Calculated properties

Compound	Case	Theory	Remark	ΔBE(Zr 3d5/2) vs. gas-phase ZrCl4 (reference Zr bonded to 4 Cl) [eV]	Initial-state contribution to the Zr 3d5/2 core-level shift relative to Zr bonded to 4 Cl in gas-phase ZrCl4 [eV]	Screening term in ΔEB(Zr 3d5/2) relative to Zr bound to 4 Cl in ZrCl4(g) [eV]
α-cristobalite SiO2(101) surface with 4.9 single silanol groups per nm²	Zr atom (bonded to 4 Cl, and to 2 O of the surface) of intact adsorbed ZrCl4, coverage 0.61 × 10¹⁴ cm⁻²	r2SCAN ΔSCF on r2SCAN+rVV10 geometries	not checked against measurements; less sure for a transition metal in a compound	-1.20	-0.48	-0.72